crystal & space group & case & functional & result \\
\hline
Ta₂WNbMo₂C₃N₃ & Cm, No. 8 & - & DFT (PBEsol) & near-Fermi-level density of states (DOS, window half-width ≈ 0.4 eV) 0.274 states/eV per atom; formation energy referenced to the P31m phases of Ta₂WNb₃C₃N₃ and Ta₂WMo₃C₃N₃ -16.52 meV per atom \\
NiAs-type CrTe (112̄0) surface & P6₃/mmc, No. 194 & 10.1 Å thick film & DFT-LDA & near-Fermi-level density of states (DOS, window half-width ≈ 0.4 eV) 0.731 states/eV per atom; spin polarization around the Fermi energy 19.89 %; largest single-site spin moment (m_max) 3.350 μB \\
WMoAl₁₀ & P312, No. 149 & - & DFT (PBE) & near-Fermi-level density of states (DOS, window half-width ≈ 0.4 eV) 0.189 states/eV per atom \\
Zr₂TaC₃ & P3̄m1, No. 164 & neutral carbon monovacancy (VC) (next to 3 Ta and 3 Zr), 24-atom simulation cell & r2SCAN meta-GGA & near-Fermi-level density of states (DOS, window half-width ≈ 0.4 eV) 0.238 states/eV per atom \\
Ga3PAsSb & P3m1 & - & DFT (PBE) & near-Fermi-level density of states (DOS, window half-width ≈ 0.4 eV) 0.037 states/eV per atom \\
Pd₄SeS₇ & R3, No. 146 & - & optB86b-vdW & near-Fermi-level density of states (DOS, window half-width ≈ 0.4 eV) 0.569 states/eV per atom \\
TiMoN2 & P-6m2 & Sb substituting for Mo, 11.1% Sb & DFT-LDA & near-Fermi-level density of states (DOS, window half-width ≈ 0.4 eV) 0.354 states/eV per atom \\
C40 NbSi₂ & P6₂22, No. 180 & - & r2SCAN meta-GGA & near-Fermi-level density of states (DOS, window half-width ≈ 0.4 eV) 0.304 states/eV per atom \\
IrPdGe & P4/nmm, No. 129 & bismuth incorporated on the germanium sublattice (BiGe), substituted fraction x = 1/8 & DFT (PBEsol) & near-Fermi-level density of states (DOS, window half-width ≈ 0.4 eV) 0.691 states/eV per atom \\
4H-NbSe₂ & - & - & r²SCAN+D3(BJ) & near-Fermi-level density of states (DOS, window half-width ≈ 0.4 eV) 0.721 states/eV per atom \\
ZrNb₂ & P6̄m2, No. 187 & - & LAK & near-Fermi-level density of states (DOS, window half-width ≈ 0.4 eV) 1.091 states/eV per atom \\
Ti7CN6 & R-3m & Zr substituting for Ti (site 2 of 4), 4.76% Zr & DFT (PBE) & near-Fermi-level density of states (DOS, window half-width ≈ 0.4 eV) 0.379 states/eV per atom \\